Simulation summary

Compound & Symmetry & Theory & Valence-band separation E$_{v1}$ − E$_{v2}$ [eV] \\
\hline
Li$_{2}$HfS$_{3}$ & C2/c & r2SCAN meta-GGA & 0.06 \\